DFT results

Task: estimate the r²SCAN+rVV10 result for the etch step (*C)3Si• + CF3I(g) → (*C)3SiI + CF3(g) (the dangling bond taking I from CF3I) on SiC (4H polytype, (0001) surface, each top Si singly H-terminated) (0.98 nm² supercell) (remark: on the hexagonally stacked one of this polytype's two terraces).
Answer: new Si-I bond length in the product 2.49 Å